DFT results

Task: estimate the HSE06 ΔSCF on r²SCAN geometries result for an indium atom occupying a gallium lattice site in zinc blende gallium phosphide (charge 0, atom: P with 3 Ga at 2.35 Å and 1 In at 2.50 Å, 2.5 Å from the defect) (remark: such values missed their lab check, which had only other elements; one k-point can split like atoms by about 0.3 eV).
Answer: P 2p core-electron binding energy shift (ΔCEBE) relative to the pristine lattice -0.11 eV

Task: estimate the rev-vdW-DF2 result for the decomposition CH3OH* → CH3* + OH* at 1.8 (Cp) nm⁻² precoverage on Ru(10-15) (1.69 nm² of surface per periodic cell) (remark: this method missed its lab check on clean surfaces' barriers; the clean surface was searched harder than the layer; the clean surface's cell may differ in width).
Answer: ETS(covered) − ETS(clean), both relative to the gas phase 0.46 eV

Q: What does r²SCAN molecular dynamics give for a lattice F atom given an initial recoil energy in aluminium fluoride (α-AlF3 structure, PKA bonded to 2 Al, 176-atom cell, T = 0 K, PKA direction [-0.58 -0.37 0.94 1], 82° off the closest bond direction, path passing 0.9 Å from the F atom 2.8 Å downstream, one run with E_PKA = 18.8 eV)?
A: The E_pot(t = 3.26 fs) − E_pot(perfect crystal) is 0.63 eV, the E_pot(t = 4.07 fs) − E_pot(perfect crystal) is 0.98 eV, the E_pot(t = 6.54 fs) − E_pot(perfect crystal) is 2.52 eV, the E_pot(t = 9.08 fs) − E_pot(perfect crystal) is 4.83 eV, the E_pot(t = 13.71 fs) − E_pot(perfect crystal) is 9.67 eV and the E_pot(t = 21.17 fs) − E_pot(perfect crystal) is 7.65 eV.

Task: estimate the LAK on r²SCAN geometries result for an O atom (bonded to 3 In; 3.72 Å from the defect) at an O vacancy holding one H (charge -1; as H on metal; the missing O was bonded to 4 In; nearest metals In at 2.0 Å, In at 2.0 Å, In at 2.5 Å, In at 2.5 Å and Zn at 3.4 Å) in amorphous oxide with a metal composition of In:Ga:Zn = 10:1:1 (remark: such values missed their lab check; a learned potential made the glass; it may ionize in a larger cell; metals trap two of the electrons, and in HSE06 such forms are almost never as stable as charge +1).
Answer: ¹⁷O QCC (C_Q) 4.39 MHz

Q: What does r²SCAN+rVV10//rev-vdW-DF2 give for the reaction Ru(cyclo[CCHCHCHCH])* → Ru* + cyclo[CCHCHCHCH]* on Ru/Si-terminated CsCl-type RuSi(110) precovered with 14.4 Si per nm² (0.97 nm² of surface per periodic cell) (remark: this method puts whole depositions too far uphill; the surface itself rearranges; the layer rearranges into a higher form than its reference, and a lower one may exist; an adsorbed state may be short-lived)?
A: The energy of reaction with all species adsorbed separately is 0.22 eV.

Task: estimate the LC-ωPBE-D3(BJ)/SMD//B3LYP-D4 result for the breaking of the Ge-H bond by aqueous NH2O⁻ in germanium modeled as the cluster GeH2(GeH3)-H (extra explicit waters: 3, etchant: 1 M, mechanism: associative) (remark: this method missed its lab check; ωB97M-V's barriers for Ge and SiGe are far above those from measured etch rates).
Answer: Gibbs free energy barrier at 25 °C (largest rise from the reactants or any preceding minimum) 127.2 kJ mol⁻¹ and log10(k_Eyring/s⁻¹) per bond at 25 °C with 1 mol/L etchant -9.5

Q: What does HSE06 (partly with r²SCAN force constants) + T-matrix and Boltzmann transport give for an antimony atom occupying a gallium lattice site in indium gallium zinc oxide (space group R3m) (ordered approximant, 1×10²⁶ neutral defects/m³) (remark: the same calculation in r2SCAN missed its lab check; the real, disordered material conducts heat much less well)?
A: The mode-averaged phonon-defect scattering rate at 0.5 THz with only the interatomic force constants (IFCs) perturbed is 0.070 ns⁻¹, the mode-averaged phonon-defect scattering rate at 1 THz with only the interatomic force constants (IFCs) perturbed is 1.9 ns⁻¹ and the mode-averaged phonon-defect scattering rate at 1.5 THz with only the interatomic force constants (IFCs) perturbed is 41 ns⁻¹.

Task: estimate the PBEsol ΔSCF on r²SCAN+rVV10 geometries result for an N atom (in C4H12NOSi; bonded to H, C and Si; accepting an H bond from O, donating an H bond to O) of the adsorbed product of the step O-SiH2(NHtBu)* + OH → O-SiH(NHtBu)(OH)* + H (earlier: SiH2(NHtBu)2 binds at O-H and loses NHtBu as tBuNH2) on silanol-terminated SiO2 (α-cristobalite, (101) face) with 4.9 single ≡Si–OH sites per nm² (coverage 0.61 × 10¹⁴ cm⁻²) (remark: not checked against measurements; the product may have lower forms).
Answer: core-level N 1s binding-energy shift (relative to N bonded to H, C and Si in gaseous SiH2(NHtBu)2) 0.44 eV

Task: estimate the HSE06 on r²SCAN geometries result for a Zn atom (bonded to 4 O at 1.89 to 2.06 Å) in amorphous In-Ga-Zn oxide (In:Ga:Zn = 1:3:6) (defect-free, quenched sample 7) (remark: such values missed their lab check; a learned potential made the glass).
Answer: ⁶⁷Zn C_Q 28.2 MHz

Q: What does transition-state theory on r²SCAN+rVV10 give for the etch step (*Ge)2(*GeH)Ge(NH2) + HF(g) → (*Ge)2GeF(NH2) + *GeH2 (HF breaking the Ge-Ge dimer bond) on hydrogen-passivated Ge(100)-2×1 surface with one hydrogen atom on each dimer atom (computational cell spanning 1.28 nm² in the surface plane) (remark: this method missed its lab check on barriers; a higher saddle may lie on the way)?
A: The log10 of the forward rate per vacant site (s⁻¹) from the gas at a reactant partial pressure of 1 Torr and 250 °C is -4.3, the log10 of the forward rate per vacant site (s⁻¹) from the gas at a reactant partial pressure of 1 Torr and 600 °C is -1.2, the log10 k (k in s⁻¹, reaction from the adsorbed state, 25 °C) is -12.4, the log10 k (k in s⁻¹, reaction from the adsorbed state, 250 °C) is -1.3 and the log10 k (k in s⁻¹, reaction from the adsorbed state, 600 °C) is 4.7.

Q: What does HSE06 give for a carbon atom occupying an oxygen lattice site in hafnia (space group Pca21) (O site, CN = 4 (Hf), d_avg = 2.18 Å, M = 1 μB (q = +5), 0 μB (q = +4)) (remark: it has rearranged away from the named sites; one charge is never the lowest (negative U); an unsure charge correction; a lower structure may be missing)?
A: The (5+/4+) CTL above the VBM is 1.63 eV and the (5+/4+) CTL below the CBM is 4.46 eV.

Q: What does ωB97X-D3(BJ) give for the gas-phase oxidative addition NbHCp2 + SiH2Cl2 → NbH(SiH2Cl)Cp2Cl (remark: an atom bridges the metal and another atom in the product)?
A: The ΔrS(298 K, 1 bar) is -207.2 J/(mol K) and the ΔZPVE from reactants to products is 15.8 kJ mol⁻¹.

Q: What does r²SCAN+rVV10//rev-vdW-DF2 give for the reaction Ta(NH2)Cp(CO)2* → TaCp(CO)2* + NH2* on N-terminated ε-TaN(10-11) (remark: the same calculation in rev-vdW-DF2 missed its lab check; further bonds break past the saddle)?
A: The forward activation barrier from the adsorbed reactant is 0.51 eV.

Task: estimate the HSE06 on r²SCAN geometries result for an O atom (bonded to 3 In at 2.10 to 2.13 Å) in non-crystalline In-Ga oxide of metal composition In:Ga = 1:2 (non-defective cell, melt-quench realization 6) (remark: such values missed their lab check; a learned potential made the glass).
Answer: ¹⁷O QCC (C_Q) 4.79 MHz

Q: What does detailed balance with unit sticking on rev-vdW-DF2 give for Zr(N(CH3)2)3Cp adsorbed on Si-terminated ZrSi2(021) (axes c < a < b) (remark: this method missed its lab check on binding energies)?
A: The log10 of the desorption rate constant in s⁻¹ at 200 °C is 7.1, the log10 of the desorption rate constant in s⁻¹ at 300 °C is 9.4 and the log10 of the desorption rate constant in s⁻¹ at 400 °C is 11.0.

Q: What does PBEsol on r²SCAN+rVV10 geometries give for O in place of N at the 180° domain wall on (11-20) in wurtzite GaN (the armchair inversion boundary, charge +1, one defect per 114 Å² of wall, wall moving held flat) (remark: not checked against measurements; uncorrected for its images' field, which can attract the wall)?
A: The Ea for the wall step through the defect, easier direction is 2.027 eV, the energy barrier for the domain wall to step through the defect in the harder direction is 2.028 eV, the Ea for domain-wall motion past the defect (overall, easy direction) is 2.339 eV and the overall energy barrier for the domain wall to pass the defect, harder direction is 2.340 eV.

Q: What does HSE06 give for a rhodium atom occupying a cadmium lattice site in greenockite (cadmium sulphide) (Δμi = 0 for all elements, relative to the elemental phases) (remark: a hybrid suits this metal reservoir poorly; not checked against measurements)?
A: The E_form (EF at midgap) is 1.73 eV, the energetically most favorable charge state, Fermi level halfway between VBM and CBM is 0.00 e, the formation energy in the +2 charge state with the Fermi level at the valence band maximum is 1.28 eV, the formation energy in the +1 charge state with the Fermi level at the valence band maximum is 1.32 eV and the formation energy in the 0 charge state with the Fermi level at the valence band maximum is 1.73 eV.

Task: estimate the optB88-vdW//rev-vdW-DF2 result for the reaction HF* → F* + H* on Rh(100) (remark: the same calculation in rev-vdW-DF2 missed its lab check).
Answer: forward activation barrier from the adsorbed reactant 0.41 eV and energy of the activated complex relative to the reactant in the gas phase 0.18 eV

Q: What does harmonic transition-state theory on r²SCAN+rVV10//rev-vdW-DF2 give for the reaction Al(N(CH3)2)2(Cp)* → Al(N(CH3)2)2* + (Cp)* on Al/Ir-terminated IrAl(110) (remark: the same calculation in rev-vdW-DF2 missed its lab check on barriers; an adsorbate's ring lies on the surface, and has nearly left its metal; the barrier may be too low, as DFT didn't follow the whole path)?
A: The base-10 logarithm of the forward reaction rate constant in s⁻¹ at 200 °C is 7.0, the base-10 logarithm of the forward reaction rate constant in s⁻¹ at 300 °C is 8.2 and the base-10 logarithm of the forward reaction rate constant in s⁻¹ at 400 °C is 9.0.

Task: estimate the r²SCAN+rVV10 result for the reaction OH* + H2S → SH* + H2O (surface group's replacement) on hydroxylated hexagonal La2O3(0001) at a coverage of 10.0 OH per nm² (cell cross-section 1.20 nm² parallel to the surface) (remark: not checked against measurements; no saddle was found; the barrier from the intact adsorbed state is unknown; the product isn't quite the equation's).
Answer: E_act, measured from the start of the reaction coordinate 0.00 eV and energetic span of the reaction path, desorption included (largest rise from any state to a later one) 0.43 eV

Task: estimate the r²SCAN on r²SCAN+rVV10 geometries result for an O atom (bonded to Ru, and to Si of the surface; one of 2 alike) of intact adsorbed RuO4 on Si(110), with one H on each top Si atom (coverage 0.80 per nm²) (remark: at best metastable, as a reacted form is lower; a bond of the surface opens; less sure, as electrons probably drifted into a level that the hole pulls down).
Answer: Bader charge on O in the core-hole state, including the charge of the hole -0.73 e and ΔN_Bader of the adsorbate (core-hole state minus ground state, overestimates charge transfer) 0.30

Q: What does harmonic transition-state theory on optB88-vdW//rev-vdW-DF2 give for MoF6* → MoF5* + F* on the Si-terminated Mo3Si(110) surface with 3.0 N(CH3)2/nm² preadsorbed (1.35 nm² of surface per periodic cell) (remark: the same calculation in rev-vdW-DF2 missed its lab check on clean surfaces' barriers; the layer rearranges into a higher form than its reference, and a lower one may exist; may be too fast, as any rise to the separated fragments isn't counted)?
A: The base-10 logarithm of the forward reaction rate constant in s⁻¹ at 200 °C is 5.5, the base-10 logarithm of the forward reaction rate constant in s⁻¹ at 300 °C is 6.7 and the base-10 logarithm of the forward reaction rate constant in s⁻¹ at 400 °C is 7.5.

Task: estimate the HSE06 on r²SCAN+rVV10 geometries result for antipolar Pbca ZrO2 co-doped with 6.25% La and 6.25% Sc on the cation sublattice and charge-compensated by 3.12% vacancies on the O sublattice (no applied stress, one SQS realization with cell contents Zr28La2Sc2O62) (remark: not checked against measurements; a more distorted form of the stress-free polar phase is lower).
Answer: ΔE vs. Pca2_1 1.9 meV per formula unit

Task: estimate the ωB97M-V//ωB97X-D3(BJ) result for the homogeneous gas-phase protolytic reaction between In(CH3)(OH)2 and H2O producing In(OH)3 and CH4.
Answer: Eckart tunneling correction factor for the highest transition state at 100 °C 5.5, Eckart tunneling correction factor for the highest transition state at 200 °C 2.6, Eckart tunneling correction factor for the highest transition state at 300 °C 1.9 and Eckart tunneling correction factor for the highest transition state at 400 °C 1.6